Calculated properties

[r²SCAN] Ni2Co3Cu3Al2 (Pm) (remark: doubtful: the result may have an error that comes from the set-up or the analysis): mean radius of the first coordination shell around the cobalt site = 2.603 Å